Calculated properties

We ran r²SCAN on HSE06 geometries on the complex formed by a substitutional sulfur impurity at the nitrogen site and a substitutional calcium impurity at the aluminum site in AlN (charge +1, spin 1/2, about Cs symmetry, nucleus: N with 3 Al at 1.83 to 1.85 Å and 1 Ca at 2.16 Å, 3.78 Å from the atom with the most spin, mean of 2 alike) (remark: in a test radical the isotropic part was over 25% off the all-electron value) and found that its isotropic ¹⁴N hfcc is 2.03 MHz and its ¹⁴N anisotropic hyperfine constant b (A∥ = a + 2b) is 2.23 MHz.
We ran DD-PBE0 on HSE06 geometries on the complex formed by a substitutional carbon impurity at the boron site and a substitutional carbon impurity at the boron site in h-BN (at the measured lattice, charge +1, spin 1/2, about C2v symmetry, nucleus: N with 1 C at 1.39 Å and 2 B at 1.46 to 1.47 Å, 1.39 Å from the atom with the most spin, mean of 2 alike) and found that its isotropic ¹⁴N hfcc is -1.00 MHz, its ¹⁴N anisotropic hyperfine constant b (A∥ = a + 2b) is 3.36 MHz, its CQ(¹⁴N) is 2.53 MHz and its site spin magnetisation (Voronoi-cell integration) is 0.056 electrons.